{"formula": "BaIn2Se4", "sg": "Fddd, no. 70", "case": "antisite Se on the In sublattice (Se_In), site 32h at 0.09 0.3 0.25", "xc": "r²SCAN+rVV10 with HSE06 band edges", "remark": "further charges may be stable", "number of unpaired electrons in the +3 charge state": 0.00, "number of unpaired electrons in the +2 charge state": 1, "number of unpaired electrons in the +1 charge state": 0.00, "number of unpaired electrons in the 0 charge state": 1, "number of unpaired electrons in the -1 charge state": 0.00, "number of unpaired electrons in the -3 charge state": 0.00}
{"formula": "CuInGeSe4", "sg": "I-4, no. 82", "case": "Sn on the In site (Sn_In), in the growth that favours it most", "xc": "r²SCAN+rVV10 with HSE06 band edges", "E_form at the VBM (q = +1) [eV]": -0.26, "E_form at the VBM (q = 0) [eV]": 1.02, "E_form at the VBM (q = -1) [eV]": 2.47}
{"formula": "MgCdTe2", "sg": "Amm2", "case": "(010) surface, ending in half a plane of CdTe over MgTe, from the bulk band edges", "xc": "r²SCAN+rVV10", "CBM depth below vacuum [eV]": 3.29}
{"formula": "CaWO4", "sg": "I41/a, no. 88", "case": "(001) face, terminated by 2 O, with CaW beneath, from the bulk band edges", "xc": "r2SCAN", "ionization potential [eV]": 7.92}
{"formula": "CuAl2-type FeSn2", "case": "(110) face, terminated by half a plane of Sn, with Sn beneath", "xc": "r2SCAN", "site-projected magnetic moment of the outermost Fe atoms [μ_B]": 2.73}
{"formula": "cation-ordered rock-salt Li3NbO4", "case": "Co on the Li site (Co_Li)", "xc": "r²SCAN with HSE06 band edges", "remark": "further charges may be stable", "transition level ε(+/0) measured from the VBM [eV]": 3.60, "donor ionization energy (+/0) [eV]": 1.91}
{"formula": "V3C2", "sg": "R-3c, no. 167", "case": "(0001) face, C-terminated, with 3 V beneath", "xc": "r2SCAN", "mean in-plane tensile surface stress [N/m]": -0.6}
{"formula": "Ba2Si5N8", "sg": "Pmn21, no. 31", "case": "H interstitial defect (H_i), in the growth that favours it most", "xc": "r²SCAN with HSE06 band edges", "E_form at the VBM (q = +1) [eV]": -0.43, "E_form at the VBM (q = 0) [eV]": 3.04, "E_form at the VBM (q = -1) [eV]": 4.81}
{"formula": "MnF4", "sg": "Cmce, no. 64", "xc": "r²SCAN+U+rVV10", "theoretical monolayer bandgap Eg [eV]": 1.47, "theoretical Eg,dir (monolayer) [eV]": 1.65}
{"formula": "Na2S2O3", "sg": "P21/c", "case": "S vacancy, site 4e at 0.29 0.1 0.48", "xc": "r²SCAN with HSE06 band edges", "number of unpaired electrons in the +1 charge state": 1, "number of unpaired electrons in the 0 charge state": 0.00, "number of unpaired electrons in the -1 charge state": 1, "number of unpaired electrons in the -2 charge state": 0.00}
{"formula": "BaLa2ZnO5", "sg": "I4/mcm, no. 140", "case": "(101) face, terminated by half a plane of O, with La beneath, from the bulk band edges", "xc": "HSE06", "CBM depth below vacuum [eV]": 1.31}
{"formula": "monoclinic HfO2", "case": "complex formed by Sn on the Hf site and an O interstitial (Sn_Hf–O_i)", "xc": "HSE06", "binding energy for Fermi level at the host's own trapped hole's level (> 0 is attractive) [eV]": 0.07, "binding energy for Fermi energy at mid-gap (> 0 is attractive) [eV]": 0.06, "binding energy for neutral defects (> 0 is attractive) [eV]": -0.02}
{"formula": "anatase TiO2", "case": "complex formed by Y on the Ti site and a H interstitial defect (Y_Ti–H_i)", "xc": "r2SCAN", "transition level ε(+/0) measured from the VBM [eV]": 0.17}
{"formula": "Ca2LaZn2Ge2", "sg": "R-3m, no. 166", "xc": "r²SCAN+rVV10", "exfoliation energy [meV Å⁻²]": 63.6, "energy per atom required to isolate a layer from the bulk [meV atom⁻¹]": 140, "E_exf (lower-energy stacking) [meV Å⁻²]": 64.1, "single-layer electronic density of states at the Fermi energy [per eV per atom]": 0.71, "monolayer work function [eV]": 3.35}
{"formula": "AlPoBr", "sg": "P21/c, no. 14", "xc": "r²SCAN+rVV10", "vertical distance between the top and bottom atoms of a layer [Å]": 4.53, "bulk interlayer spacing [Å]": 6.78, "distance of closest approach between atoms of different layers [Å]": 3.97}
{"formula": "BaMo4O8(PO4)2", "sg": "I-42m", "case": "Nb on Mo's site", "xc": "r²SCAN with HSE06 band edges", "transition level ε(+/0) measured from the VBM [eV]": 0.99, "donor ionization energy (+/0) [eV]": 2.23, "acceptor ionization energy (0/−) [eV]": 2.24, "transition level ε(0/−) measured down from the CBM [eV]": 0.98}
{"formula": "RbCrO3Cl", "sg": "P21/c, no. 14", "case": "(10-1) face, Cl-terminated, with half a plane of O and CrO beneath, from the bulk band edges", "xc": "HSE06", "CBM depth below vacuum [eV]": 4.36}
{"formula": "AgCd2GaSe4", "sg": "I-42m, no. 121", "case": "Mg on the Ga site (Mg_Ga)", "xc": "r²SCAN+rVV10 with HSE06 band edges", "remark": "further charges may be stable", "acceptor ionization energy (0/−) [eV]": 0.32, "transition level ε(0/−) measured down from the CBM [eV]": 1.13}
{"formula": "Ba2InSn", "sg": "P21/m, no. 11", "case": "(100) face, In-terminated, with Ba beneath, from the bulk band edges", "xc": "r2SCAN", "ionization potential [eV]": 3.17}
{"formula": "SrGa2O4", "sg": "P21/c, no. 14", "case": "Li on the Sr site (Li_Sr), site 4e at 0.46 0.74 0.15", "xc": "r²SCAN with HSE06 band edges", "number of unpaired electrons in the +2 charge state": 1, "number of unpaired electrons in the +1 charge state": 0.00, "number of unpaired electrons in the 0 charge state": 1, "number of unpaired electrons in the -1 charge state": 0.00}
{"formula": "Sc2Pt3Si2", "sg": "Pbam", "case": "Pt and Si on each other's sites, charge: 0", "xc": "r2SCAN", "energy cost of swapping two nearby atoms [eV]": 2.41}
{"formula": "Pd8Te", "sg": "I4/mmm, no. 139", "case": "dilute-limit Mn incorporation", "xc": "r2SCAN", "remark": "it replaces Te", "solution energy at the solubility limit [eV]": -0.11, "volume change [Å³ per solute atom]": -6.0, "solute magnetic moment [μ_B]": 4.3}
{"formula": "La2MgTiO6", "sg": "P21/c, no. 14", "case": "Zr on the La site (Zr_La)", "xc": "DD-RSH-CAM", "remark": "further charges may be stable", "transition level ε(+/0) measured from the VBM [eV]": 4.28, "donor ionization energy (+/0) [eV]": 1.96}
{"formula": "Nb5Te4", "sg": "I4/m, no. 87", "case": "dilute-limit Ta incorporation", "xc": "r2SCAN", "remark": "it replaces Nb; with a chemical potential of 0.0 eV for the replaced atom", "enthalpy of solution from the pure element [eV]": 0.21}